Computed values

| compound | symmetry | system | theory | remark | result |
|---|---|---|---|---|---|
| amorphous indium gallium oxide with an atomic In:Ga ratio of 1:5 | - | Ga atom (bonded to 4 O; 2.83 Å from the defect) at an O vacancy holding two H (charge 0; as two H on metals; the missing O was bonded to 1 In and 3 Ga; nearest metals Ga at 2.1 Å, Ga at 2.1 Å, In at 2.3 Å, Ga at 2.8 Å and In at 3.5 Å) | LAK on r²SCAN geometries | such values missed their lab check; a learned potential made the glass | quadrupole interaction constant C_Q of the ⁷¹Ga nucleus 15.4 MHz |
| bulk crystalline In2O3 | Ia-3 | etch reaction 1/2 In2O3(s) + 3 HCl(g) + CO(g) → InCl3(CO)(g) + 1.5 H2O(g) | rev-vdW-DF2//r²SCAN+rVV10 | only r2SCAN+rVV10 has a lab check's verdict; the last uptake includes an O atom's return to its site | overall reaction energy per removed atom -0.66 eV |
| bare (100)-oriented silicon surface with asymmetric dimers in a primitive (2×2) pattern | - | C atom (bonded to 3 H and Si; one of 3 alike) of intact adsorbed SiMe3F, adsorbate coverage of 0.85 per nm² | HSE06 ΔSCF on r²SCAN+rVV10 geometries | its lab check passed, but had no case like this; at best metastable, as a reacted form is lower | BE(C 1s) relative to E_vac of the surface prior to adsorption (single-line experimental calibration) 289.93 eV |
| gaseous SiMeBr2 | - | name: dibromo(methyl)silicon | CCSD(T)//ωB97X-D3(BJ) | not checked against measurements | first vertical ionization energy 8.23 eV; IE_ad 7.15 eV; EA_vert 1.53 eV; EA_adiab 2.44 eV; anion VDE 3.17 eV |
| YAG (Y3Al5O12) | Ia-3d | Mo on Y's site | r²SCAN with HSE06 band edges | less sure for a partly filled d or f shell; an unsure finite-size correction; the host's gap may be too narrow | ε(3+/2+) − Ev 0.90 eV; Ec − ε(3+/2+) 5.35 eV |
| L21 Ni2HfSn | - | DFT-r2SCAN optimised crystal structure | hybrid DFT (HSE06) | - | average carrier speed at the Fermi level 6.16 ×10⁵ m/s |
| aqueous conversion of [Ti(OH)4(H2O)2] and C6H6O into [Ti(C6H5O)(OH)3(H2O)] with elimination of 2 H2O | - | ligand, in any protonation state: phenolate | PBE0-D3(BJ)/SMD//B3LYP-D4 with no outer waters | not checked against measurements, and ωB97M-V/SMD's mean absolute error on binding constants is 8.1 log units | decadic logarithm of Keq at 25 °C 3.3 |
| brookite TiO2:Te (3 Te_Ti in 8 f.u.) | - | single SQS, zero stress, space group P1 | r²SCAN+rVV10 | not checked against measurements; the brookite cell's phonons weren't tested | average bond length at the Ti sites 1.942 Å; effective coordination number (ECoN) of Ti 5.6; average bond length at the Te sites 1.939 Å; effective coordination number (ECoN) of Te 3.5 |
| isolated neutral Ba–La diatomic system | - | lowest electronic state obtained, classical binary collision, repulsive part of the potential only, energy in the centre-of-mass frame | scalar-relativistic LDA | not checked against measurements | cross section for momentum transfer at an energy of 100 eV 6.58 Å²; cross section for momentum transfer at an energy of 300 eV 4.02 Å²; cross section for momentum transfer at an energy of 1000 eV 2.15 Å²; cross section for momentum transfer at an energy of 3000 eV 1.14 Å² |
| the sublimation 2 VOF3(s) → V2F6O2(g) | - | layered structure, space group P21/c, 4 formula units per primitive cell | rev-vdW-DF2 | this method missed its lab check on differences between like compounds; the volume may be wrong, to judge by measurements; this functional's sublimation energies depend on the pseudopotentials | electronic sublimation energy (no vibrational corrections) 80.3 kJ mol⁻¹; ΔH_sub(298 K) 75.9 kJ mol⁻¹ |
| Ni at the Σ3 (111)[1-10] symmetric tilt grain boundary in bcc W | - | interstitial, 5.75 solute atoms per nm² | r²SCAN + Landauer transport | this method missed its lab check on pure metals' clean boundaries; may not be converged | ΔγGB (specific resistance change from the clean GB) -0.48 fΩ m²; resistance–area product (RA) 0.994 fΩ m²; electron reflection coefficient R (mean) 45.6 %; G/A (Landauer) 0.4591 ×10¹⁵ S/m² |
| gaseous tetraethoxygermane (Ge(OEt)4) | - | Ge atom (bonded to 4 O), free molecule | RPBE ΔSCF on r²SCAN+rVV10 geometries | a 3p hole stands in for the 3d one | Ge 3d5/2 core ionization energy (vacuum-level reference, calibrated using one measured peak) 36.96 eV; shift in Ge 3d5/2 core ionisation energy relative to germanium attached to 4 H in GeH4 gas 0.11 eV |
| β-Si3N4 | P63/m | interstitial Ti, net spin 2 μB at charge +2 and 3 μB at charge +1 | DFT (r2SCAN) | this method missed its lab check | ε(2+/1+) − Ev 2.03 eV; Ec − ε(2+/1+) 2.96 eV |
| the gas-phase ion-pair formation e⁻ + BH2(NH2) → BH2⁺ + NH2⁻ + e⁻ | - | - | ωB97M-V//ωB97X-D3(BJ) | not checked against measurements | minimum energy thermochemically required for the reaction at 0 K 13.60 eV |
| amorphous indium zinc oxide with an atomic In:Zn ratio of 1:2 | - | In atom (neighbours O at 2.04, 2.12, 2.16, 2.19 and 2.20 Å; nearest metal Zn at 3.03 Å; 3.57 Å from the defect) at an O vacancy holding two H (charge +1; as two H on metals; the missing O was bonded to 2 In and 2 Zn; nearest metals Zn at 1.9 Å, In at 2.1 Å, In at 2.3 Å, Zn at 3.0 Å and Zn at 3.4 Å) | DFT (r2SCAN) | a learned potential made the glass; this method's Ga and In couplings were 30 to 70% too small in two measured radicals; the isotropic part lacks core polarization; this form is never the stable one in HSE06 | a_iso(¹¹⁵In) -36.3 MHz; smallest-magnitude principal value of the ¹¹⁵In hyperfine tensor -35.8 MHz; ¹¹⁵In hyperfine interaction along the principal axis of second-strongest coupling -36.4 MHz; largest-magnitude eigenvalue of the In-115 hyperfine matrix -36.7 MHz |
| amorphous SiO2 with 4.1 OH per nm² | - | MoO2Cl2 adsorbed on a full inhibitor layer of (3-aminopropyl)triethoxysilane (bound by APTES + H* → SiC7H18NO2* + C2H6O; 1.4 per nm²), 1.45 nm² cell | transition-state theory on rev-vdW-DF2//r²SCAN+rVV10 | not checked against measurements; one patch of a glass that a learned potential made; the slab has a lower form; with estimated vibrations | Arrhenius E_des for intact molecular desorption at 400 °C 0.76 eV; log10 of the first-order rate constant for molecular desorption in s⁻¹ at 250 °C 11.0; log10 of the first-order rate constant for molecular desorption in s⁻¹ at 400 °C 12.7 |
| gas-phase dissociative ionization e⁻ + SiMe(NH2)3 → SiMe(NH2)2⁺ + NH2 + 2 e⁻ | - | - | B2GP-PLYP-D3(BJ)//ωB97X-D3(BJ) | not checked against measurements | minimum energy thermochemically required for the reaction at 0 K 10.08 eV |
| the reaction Hacac* → acac* + H* on Ru(0001) | - | Hacac: acetylacetone (enol), acac: acetylacetonate | optB88-vdW//rev-vdW-DF2 | not checked against measurements | reaction energy E_rxn, non-interacting separate adsorbates -0.55 eV |
| gas-phase reaction YI3 + H2O → YI2(OH) + HI | - | - | CCSD(T)//PBE0-D3(BJ) | not checked against measurements | reaction enthalpy at 298 K 27.6 kJ mol⁻¹ |
| beta-Ga2O3 | C2/m | Zn migration by the vacancy mechanism, path: the lowest for long-range travel along one line, on Ga's site, paired with a vacancy of Ga, charge -4 | DFT (r2SCAN) | the pair may not be bound; not checked against measurements | activation energy for migration 2.09 eV |
| single Rh adatom at an Ge-substituted A-type step of Rh(111), with every second edge atom replaced by Ge | - | - | transition-state theory on r²SCAN+rVV10 with PBEsol's prefactor | this method missed its lab check on barriers; the adatom is metastable, as it's lower once it enters or rearranges the surface; the slab's magnetism may be an artefact; the added element's arrangement is assumed | single-path rate of adatom descent at the step via the hopping mechanism at 25 °C 3.7 s⁻¹; single-path rate of adatom descent at the step via the hopping mechanism at 100 °C 930 s⁻¹; single-path rate of adatom descent at the step via the hopping mechanism at 250 °C 500000 s⁻¹; single-path rate of adatom descent at the step via the hopping mechanism at 400 °C 1.6e+07 s⁻¹ |
| monoclinic (P21/c) Hf0.5Zr0.5O2 with Ba on 6.25% of the cation sites and Ta on 12.5% of the cation sites | - | stress-free, one quasi-random Hf13Zr13Ta4Ba2O64 cell | r²SCAN+rVV10 | the monoclinic phase is strongly distorted | average clamped static dielectric constant 21.3; minimum principal value of the static relative permittivity tensor at fixed strain 16.8; intermediate principal clamped static permittivity ε^S 22.2; maximum principal static dielectric constant, strain-clamped 24.7 |
| orthorhombic platinum silicide | Pnma | random distribution of Pt on the Si sublattice, 12.0 defects per 100 lattice sites, i.e. 24% of the Si sublattice, static lattice, directionally averaged | LDA + Kubo-Greenwood on PBEsol geometries | not checked against measurements; the perfect host distorts too; part may come from the host's own distortion; the lattice partly rebuilt itself on relaxing; a cell changed shape, which a film might not allow | ρ0 161 μΩ cm; concentration-normalised residual resistivity of the defects 13 μΩ cm per % of sites |
| the gas-phase dissociation TiF4(NMe3) → TiF3(NMe3) + F | - | - | B2GP-PLYP-D3(BJ)//ωB97X-D3(BJ) | not checked against measurements | bond dissociation energy D_0 5.38 eV |